Q: What does PBEsol ΔSCF on r2SCAN+rVV10 geometries give for a surface Hf atom (bonded to 5 O, and to 2 Cl of the adsorbate; 0.7 Å below the adsorbate-free surface's top heavy atom) beside reacted TiCl4 (split into Cl3Ti (on Hf and O) and Cl (on Hf)) on clean monoclinic HfO2(001) surface (adsorbate coverage of 0.95 per nm²) (remark: its lab check passed, but had no case like this; the surface is metastable, as it has a lower form; other products may be lower; less sure for a transition metal in a compound)?
A: The hafnium 4f7/2 core-electron binding energy shift (ΔCEBE) from the same level in the substrate is 0.08 eV.